{"formula": "a-Al2O3 (7.2 OH/nm²)", "case": "reaction [C8H17O3P]H* + MoCl5 → [C8H17O3P]MoCl4* + HCl at a full inhibitor layer of octylphosphonic acid (bound by OctPO3H2 → OctPO3H2*; 4.5 per nm²), less one molecule per cell,, 1.11 nm² periodic slab, gas held at 10 Pa", "xc": "transition-state theory on optB88-vdW//r²SCAN+rVV10", "remark": "not checked against measurements; from a constrained structure, not a true saddle; one patch of a glass that a learned potential made; the products lie above the transition state; the reference layer relaxed to a lower form; the slab has a lower form; with estimated vibrations", "Arrhenius activation energy of the reaction from the adsorbed state (400 °C) [eV]": 0.26, "log10 of the rate constant of the reaction from the adsorbed state in s⁻¹ (400 °C)": 8.4, "log10 of the reaction probability per collision (400 °C)": -0.2}